Compound  Symmetry  System  Functional  Remark  Result
a-SiO2 with a surface OH coverage of 4.1 per nm²  -  reaction O-[C3H9Si]* + ZnEt2 → O-ZnEt* + [C3H9Si]Et (ZnEt2 = diethylzinc) at a full inhibitor layer of (dimethylamino)trimethylsilane (bound by SiMe3(NMe2) + H* → SiC3H9* + C2H7N; 2.8 per nm²), 1.45 nm² cell, gas at 10 Pa  transition-state theory on rev-vdW-DF2//r2SCAN+rVV10  not checked against measurements; one patch of a glass that a learned potential made; the slab has a lower form; with estimated vibrations  log10 of the rate constant from the adsorbed state in s⁻¹ at 250 °C -8.8
interstitial O in amorphous InGaZnO4 (cooled at 270 K/ps)  -  at a site where it rests at charge 0 as a peroxide ion, with O bonded to Zn at 2.00 Å, In at 2.07 Å, Ga at 2.30 Å, and O bonded to Ga at 1.95 Å, In at 2.31 Å, In at 2.56 Å  HSE06  a learned potential made the glass; not checked against measurements, and a related check on crystals missed; one site in one model; includes a lasting rearrangement of the glass  transition level (0/2−) above E_v 1.58 eV
the reaction Ta((CH3)3CN)(N(CH3)2)(NH2)* + H* → Ta((CH3)3CN)(NH2)* + HN(CH3)2* on N-terminated ε-TaN(10-11)  -  -  rev-vdW-DF2  this method puts whole depositions too far uphill  surface reaction energy ΔE, each adsorbate in its own cell 0.83 eV
HfCp2Cl2 adsorbed on amorphous HfO2 with 6.7 OH per nm²  -  coverage 0.84 per nm², intact  r2SCAN+rVV10  one small patch, and a learned potential made the glass  sum of the net atomic Bader charges over the adsorbate 0.00 e; vacuum energy level shift on adsorption -0.44 eV
4H-silicon carbide  -  Fe interstitial, 4H polytype, charge +1, spin 3/2, about C3v symmetry, nucleus: C with 4 Si at 1.86 to 2.01 Å and 1 Fe at 2.09 Å, 2.09 Å from the atom with the most spin, mean of 3 alike  PBEsol on HSE06 geometries  -  ¹³C isotropic hyperfine parameter a_iso 4.47 MHz; dipolar ¹³C hyperfine coupling constant T (A∥ = a_iso + 2T) 1.40 MHz; Voronoi atomic spin population ρ 0.066 electrons
gas-phase reaction SiBr3Cl → SiBr2Cl + Br  -  -  RPBE//PBE0-D3(BJ)  -  298 K enthalpy of reaction 321.1 kJ/mol
gallium(III) nitride  P63mc, hexagonal  (0001) lamella of four cubic-stacked layers, both faces together  PBEsol on r2SCAN geometries  not checked against measurements  planar fault energy 88.9 mJ/m²
tungsten disilicide  I4/mmm, tetragonal  C11b structure, in biaxial tension in (100), equal strains in the plane, free along its normal  r2SCAN  -  average in-plane true stress at 0.8% biaxial strain 4.40 GPa; average in-plane true stress at 2% biaxial strain 10.4 GPa; average in-plane true stress at 4% biaxial strain 18.7 GPa; average in-plane true stress at 6% biaxial strain 25.0 GPa; average in-plane true stress at 8% biaxial strain 29.4 GPa
Al(C2H5)Cl2 adsorbed on Al-terminated RuAl(100)  -  -  rev-vdW-DF2  this method missed its lab check on binding energies  harmonic free energy of adsorption at 10 Pa and 200 °C -0.87 eV; harmonic free energy of adsorption at 10 Pa and 300 °C -0.59 eV; harmonic free energy of adsorption at 10 Pa and 400 °C -0.31 eV
B2 RuHf  Pm-3m, cubic  r2SCAN structure  LAK + Boltzmann transport with a constant mean free path  not checked against measurements  transverse orbital magnetoresistance Δρ/ρ at Bλ = 100 T nm (averaged over three axes) 1.0 %; transverse orbital magnetoresistance Δρ/ρ at Bλ = 1000 T nm (averaged over three axes) 48 %; ordinary (orbital) longitudinal magnetoresistance averaged over three axes at a field–mean-free-path product of 100 T nm 0.060 %; ordinary (orbital) longitudinal magnetoresistance averaged over three axes at a field–mean-free-path product of 1000 T nm 0.94 %
zinc-blende GeSi  F-43m  B on Ge's site, ordered model, charge -1, no free-carrier scattering, 1e20 defects/cm³  HSE06 (partly with r2SCAN force constants) + T-matrix and Boltzmann transport  the same calculation in r2SCAN missed its lab check on dopants that give free carriers; the real, disordered material conducts heat much less well  κ_lat at 300 K with the defects modeled as pure mass disorder 87.0 W m⁻¹ K⁻¹; lattice thermal conductivity at 300 K with defect scattering from force-constant changes only 103 W m⁻¹ K⁻¹
product complex for the gas-phase ligand-exchange reaction TaCl5 + Al(C2H5)3 → Ta(C2H5)Cl4 + Al(C2H5)2Cl  -  singlet  ωB97X-D3(BJ)  -  entropy with respect to the infinitely separated reactants (298 K, 1 bar) -188.8 J/(mol K); Cl–Al distance for the extra bond between the two reactants 2.30 Å; Cl-Al Mayer bond order (extra bond between the reactants) 0.60; net Hirshfeld charge on the first reactant moiety 0.07 e
amorphous Al2O3 with 7.2 OH per nm²  -  In atom (in C2H6In; bonded to 2 C, and to 2 O of the surface) of reacted InMe3 (split into C2H6In (on O) and CH3 (on Al)), coverage 0.90 per nm²  HSE06 ΔSCF on r2SCAN+rVV10 geometries  not checked against measurements; one small patch, and a learned potential made the glass; the surface is metastable, as it has a lower form; other products may be lower  In 3d5/2 CLS w.r.t. In bound to 3 C in gaseous Me3In -0.70 eV
indium-doped wurtzite Al0.83Sc0.17N (4.17% of cation sites)  -  stress-free, one quasi-random Al38Sc8In2N48 cell  r2SCAN  not checked against measurements  a-axis length 3.197 Å; lattice constant c 5.054 Å
the reaction CH3N* → CH2N* + H* on Si-terminated TaSi2(10-12)  -  -  r2SCAN+rVV10//rev-vdW-DF2  not checked against measurements; the surface itself rearranges  surface reaction energy ΔE, each adsorbate in its own cell 0.35 eV
CHNH2(a) → NH2(a) + CH(a), θ-CuAl2(001), Al termination  -  -  optB88-vdW//rev-vdW-DF2  the same calculation in rev-vdW-DF2 missed its lab check  E_TS − E_IS, with the adsorbed reactant as initial state 0.96 eV
RuBr(CO)2 + Br⁺ + 2e⁻ channel in the electron ionization of gas-phase RuBr2(CO)2  -  -  B2GP-PLYP-D3(BJ)//ωB97X-D3(BJ)  not checked against measurements  0 K thermochemical threshold energy 14.17 eV
gas-phase reaction BiH2(iPr) → BiH2 + iPr  -  -  a collision-limit estimate on r2SCAN-D4//PBE0-D3(BJ)  not checked against measurements  log10 k_∞ (s⁻¹), upper bound, 200 °C 1.7; log10 k_∞ (s⁻¹), upper bound, 300 °C 4.6; log10 k_∞ (s⁻¹), upper bound, 400 °C 6.7
the aqueous cleavage of the Ge-Si bond of GeH2-Si on an edge of a ten-atom cage cut from silicon and capped with H, as on a (100) face, with Si elsewhere (a cluster model of SiGe) by HF  -  3 further explicit waters, etchant at 1 mol/L, direct path with no adduct  LC-ωPBE-D3(BJ)/SMD//B3LYP-D4  this method missed its lab check; ωB97M-V's barriers for Ge and SiGe are far above those from measured etch rates  Gibbs energy of activation at 25 °C taken as the largest increase from the reactants or any preceding minimum 185.0 kJ/mol; lg(k/s⁻¹) per bond from Eyring theory at 25 °C and c(etchant) = 1 mol/L -19.6
polar orthorhombic HfO2 (space group Pca2_1) with compensating V_O on 3.12% of O sites and Al on 12.5% of cation sites, the dopants filling adjacent cation planes normal to the b axis in turn  -  stress-free, Hf28Al4O62 cell, uniform polarization reversal with oxygen crossing the cation planes, through Pbcm  r2SCAN+rVV10  not checked against measurements  ΔE_sw (switching barrier) 183.0 meV per formula unit; total energy change on polarization reversal with the dopant configuration frozen 1.5 meV per formula unit; spontaneous polarization P_s (half the switched charge along c) 74.9 μC/cm²
Si(111) surface with each topmost Si atom bonded to one H atom  -  etch step (*Si)Si(OH)3 + H2O(g) + NH3(g) → *SiH + NH3(g) + Si(OH)4(g) (H2O breaking the last Si-Si back bond, with NH3 as the proton's relay; once the site has reacted with 2 H2O), 1.15 nm² cell  HSE06-D3(BJ)//r2SCAN+rVV10  r2SCAN+rVV10 missed its lab check on barriers; a higher saddle may lie on the way  activation energy from the adsorbed state 0.90 eV; relative TS energy (separated reactants = 0) -0.14 eV
sinoite (disilicon dinitride oxide)  -  Mn interstitial  DD-RSH-CAM  -  distance between Mn and its nearest neighbor O in the +2 charge state 2.22 Å; distance between Mn and its nearest neighbor O in the +1 charge state 2.21 Å; distance between Mn and its nearest neighbor O in the 0 charge state 2.28 Å; distance between Mn and its nearest neighbor O in the -1 charge state 2.35 Å; distance between Mn and its nearest neighbor N in the -3 charge state 2.14 Å
gas-phase dissociative ionization e⁻ + Zn(NEt2)2 → Zn(NEt2) + NEt2⁺ (rearranged) + 2 e⁻  -  -  B2GP-PLYP-D3(BJ)//ωB97X-D3(BJ)  not checked against measurements  0 K thermochemical threshold energy 8.23 eV
tetragonal PbTiO3  P4mm  interstitial Ru, with the pure elements as reservoirs  r2SCAN with HSE06 band edges  a lower state may be missing; not checked against measurements  formation energy for E_F in the middle of the band gap 2.94 eV; equilibrium charge state for a mid-gap Fermi level 1 e